amorphous SiO2 with 4.1 OH/nm², reaction O-H* + Hf(NMe2)4 → O-Hf(NMe2)3* + HNMe2 (Hf(NMe2)4 = tetrakis(dimethylamido)hafnium) at a full inhibitor layer of tris(dimethylamino)(methyl)silane (bound by SiMe(NMe2)3 + H* → SiC5H15N2* + C2H7N; 1.4 per nm²), surface cell area 1.45 nm² by optB88-vdW//r²SCAN+rVV10 (remark: not checked against measurements; one patch of a glass that a learned potential made; the slab has a lower form) → saddle-point energy relative to the isolated reactants -0.69 eV, activation energy from the adsorbed state 0.54 eV, reaction energy to the adsorbed products, relative to the separated reactants -1.37 eV, E(separated products) − E(separated reactants) -1.00 eV